First-principles data

dissociation of adsorbed Rh(CH2CHCH2)(CH2CHCH) into adsorbed Rh(CH2CHCH2) and CH2CHCH on mixed Al/Rh-terminated RhAl(110) precovered with 11.9 aluminum atoms per nm², slab cell with a surface area of 1.01 nm²
functional: rev-vdW-DF2
remark: DFT didn't follow the whole path
breaking Rh-C bond distance at the TS: 2.97 angstrom
TS imaginary mode frequency with a frozen slab (absolute value): 35 cm^-1
transition-state net Bader charge of the adsorbate: -4.09 e
zero-point energy correction to the forward activation energy: -0.05 eV

the reaction Rh(hfac)(CO)2* → Rh(hfac)(CO)* + CO* on Rh(111) precovered with 5.7 CO per nm², 1.57 nm² cell, hfac: hexafluoroacetylacetonate
functional: rev-vdW-DF2
breaking Rh-C bond distance at the TS: 2.75 angstrom
TS imaginary mode frequency with a frozen slab (absolute value): 174 cm^-1
transition-state net Bader charge of the adsorbate: -0.52 e
zero-point energy correction to the forward activation energy: -0.01 eV